{"compound": "gas-phase reaction InCl2(NEtMe) → InCl(NEtMe) + Cl", "method": "r²SCAN-D4//PBE0-D3(BJ)", "remark": "not checked against measurements", "bond dissociation enthalpy at 298 K [kJ/mol]": 352.4}
{"compound": "gaseous Rh(CO)3", "system": "name: tricarbonylrhodium", "method": "ωB97M-V//ωB97X-D3(BJ)", "Rh 4d share of the extra electron's orbital in the relaxed anion [%]": 80, "Rh 5s share of the extra electron's orbital in the relaxed anion [%]": 16, "root-mean-square radius of the extra electron's orbital in the relaxed anion [Å]": 1.2}
{"compound": "gaseous Ir(SiH3)", "system": "name: (silyl)iridium", "method": "PBE0-D3(BJ)//ωB97X-D3(BJ)", "remark": "the singlet is spin-contaminated, so the true gap is probably about twice this", "electronic energy of the singlet relative to the triplet [eV]": 0.25}
{"compound": "a 2-atom Ru cluster on Ir(111)", "system": "lowest heaped or upright form", "method": "r²SCAN+rVV10", "shortest Ru-Ru distance within the cluster [Å]": 2.15, "shortest distance to a surface Ir atom [Å]": 2.42, "net Bader charge on the cluster [e]": 0.34, "net Hirshfeld spin moment on the cluster [μB]": 2.5, "adhesion energy against the free cluster frozen in this shape (positive if bound) [eV]": 4.83}